When platinum (pressure: 15 GPa) is calculated with DFT-PBE, the N(E) within ~0.2 eV of EF is 1.746 states/eV per atom and the mean Fermi velocity ⟨vF⟩ is 4.357 10⁵ m/s.
We ran DFT-PBE on monoclinic NiPt3Si4 (nickel platinum silicide) [Pm] (under biaxial strain of +1% in the (100) plane) and found that its N(E) within ~0.2 eV of EF is 0.294 states/eV per atom, its energy difference ΔE with respect to the unstrained lattice is 2.581 meV/atom and its mean in-plane normal stress in the tension-positive convention is 2.802 GPa.
We ran DFT (LDA) on IrMn [P4/mmm] (+3% uniaxial strain along [110], other dimensions held) and found that its N(E) within ~0.2 eV of EF is 1.155 states/eV per atom, its mean Fermi velocity ⟨vF⟩ is 4.396 10⁵ m/s, its spin polarisation of the electronic states near the Fermi level is 5.04 % and its uniaxial stress σ (positive in tension) is 15.29 GPa.
We ran DFT-PBE on cubic Hg-Ti compound HgTi3 [Pm-3m] and found that its N(E) within ~0.2 eV of EF is 1.297 states/eV per atom and its mean Fermi velocity ⟨vF⟩ is 2.089 10⁵ m/s.
We ran DFT-PBEsol on tetragonal La2FeSiO6 [P4/mmm] and found that its N(E) within ~0.2 eV of EF is 0.214 states/eV per atom, its spin polarisation of the electronic states near the Fermi level is -52.40 % and its largest atomic spin magnetic moment is 2.492 μ_B.
When cubic MnPtAs (manganese platinum arsenide) [F-43m] (in the unit cell of MnPtSb) is calculated with DFT-PBEsol, the N(E) within ~0.2 eV of EF is 0.343 states/eV per atom, the mean Fermi velocity ⟨vF⟩ is 5.948 10⁵ m/s, the spin polarisation of the electronic states near the Fermi level is 50.32 % and the largest atomic spin magnetic moment is 3.868 μ_B.
When Ga2AsSb [R3m] (on the lattice of In2AsSb) is calculated with r2SCAN+D3(BJ) (remark: doubtful), the N(E) within ~0.2 eV of EF is 0.055 states/eV per atom.
We ran PBE+D3(BJ) on 1T-PtSe2 [P-3m1] (+2% biaxial strain in the (0001) plane, other dimensions held) and found that its N(E) within ~0.2 eV of EF is 0.250 states/eV per atom, its energy difference ΔE with respect to the unstrained lattice is 11.94 meV/atom and its mean in-plane normal stress in the tension-positive convention is 4.636 GPa.
We ran MS2 on tetragonal Ta2Zr2CN3 [P4/mmm] (pressure: 8 GPa) and found that its N(E) within ~0.2 eV of EF is 0.349 states/eV per atom.
We ran PW91 on tetragonal Li-La-Bi compound LiLaBi2 [P4/nmm] (+1.5% uniaxial deformation along [110]) (remark: doubtful) and found that its N(E) within ~0.2 eV of EF is 0.304 states/eV per atom.
When trigonal AlBNSb [P3m1] is calculated with rVV10 (remark: doubtful), the N(E) within ~0.2 eV of EF is 0.210 states/eV per atom.
We ran DFT-PBEsol on an ultrathin sheet of TaMoS4 (tantalum molybdenum sulfide) (biaxial strain ε∥ = -0.8%) and found that its N(E) within ~0.2 eV of EF is 0.469 states/eV per atom, its energy difference ΔE with respect to the unstrained lattice is 2.224 meV/atom and its mean normal membrane stress (tension positive) is -1.302 N/m.
When CuAuSn8 [C222] is calculated with DFT-PBEsol (remark: doubtful), the N(E) within ~0.2 eV of EF is 0.458 states/eV per atom.
When a sheet of HfTaSe4 is calculated with DFT (LDA), the N(E) within ~0.2 eV of EF is 0.365 states/eV per atom.
When tetragonal silver gallate [P4/mmm] is calculated with rev-vdW-DF2, the N(E) within ~0.2 eV of EF is 0.214 states/eV per atom and the mean Fermi velocity ⟨vF⟩ is 1.979 10⁵ m/s.
When hexagonal vanadium diboride is calculated with LDA+SOC, the N(E) within ~0.2 eV of EF is 0.413 states/eV per atom and the mean Fermi velocity ⟨vF⟩ is 4.851 10⁵ m/s.
We ran DFT (LDA) on TiTaAl6 [Cmmm] (-3% biaxial strain in the (001) plane) and found that its N(E) within ~0.2 eV of EF is 0.301 states/eV per atom, its energy difference ΔE with respect to the unstrained lattice is 32.26 meV/atom and its mean in-plane normal stress in the tension-positive convention is -11.84 GPa.
We ran DFT (LDA) on monoclinic SnWS2Se2 [P2/m] (pressure: 4 GPa) and found that its N(E) within ~0.2 eV of EF is 0.429 states/eV per atom.
When VS2 [P-3m1] is calculated with r2SCAN+rVV10, the N(E) within ~0.2 eV of EF is 0.680 states/eV per atom and the mean Fermi velocity ⟨vF⟩ is 3.410 10⁵ m/s.
We ran DFT-PBEsol on tetragonal Sr2SbNbO6 [P4/mmm] and found that its N(E) within ~0.2 eV of EF is 0.179 states/eV per atom.
We ran DFT-PBEsol on orthorhombic RuPtS4 (ruthenium platinum sulfide) [Cmmm] (pressure: 3 GPa) and found that its N(E) within ~0.2 eV of EF is 0.865 states/eV per atom.
We ran DFT-PBEsol on tetragonal BaTi2Sb2S [P4/mmm] (+1.6% [001] uniaxial strain, lateral dimensions fixed) and found that its N(E) within ~0.2 eV of EF is 0.940 states/eV per atom, its spin polarisation of the electronic states near the Fermi level is 29.07 %, its largest atomic spin magnetic moment is 0.517 μ_B, its energy difference ΔE with respect to the unstrained lattice is 1.608 meV/atom and its uniaxial stress σ (positive in tension) is 1.288 GPa.
We ran revPBE on orthorhombic Ti-W compound TiW [Cmmm] and found that its N(E) within ~0.2 eV of EF is 1.425 states/eV per atom and its mean Fermi velocity ⟨vF⟩ is 3.947 10⁵ m/s.
When orthorhombic Fe-Co-Ni compound FeCoNi2 [Pmma] (in the unit cell of FePtNi2) is calculated with revPBE, the N(E) within ~0.2 eV of EF is 0.948 states/eV per atom, the spin polarisation of the electronic states near the Fermi level is -67.01 % and the largest atomic spin magnetic moment is 2.924 μ_B.